ordered Sc₀.₅Ga₀.₅N (P3m1) | PW91+SOC | electron effective mass m* 0.22 m0
tetragonal ZrH₂, at a pressure of 16 GPa | GGA-PBEsol | e-ph resistivity at room temperature (I ∥ ab) 8.842 μΩ-cm | phonon-limited resistivity along the c axis at room temperature 8.589 μΩ-cm | λe-ph 0.160 | electron mean free path (EMFP) at room temperature 23.14 nm
NbVN₂ (P6̄m2) | GGA-PBEsol | ρ 7.466 g cm⁻³ | average nearest-neighbor distance 2.109 angstrom | unit-cell edge length a 2.837 angstrom | unit-cell edge length c 5.485 angstrom | average distance from the Nb site to its 6 nearest neighbors 2.194 angstrom
SiGe (P-6m2) | GGA-PBEsol | theoretical lowest direct band-gap energy E_dir 0.467 eV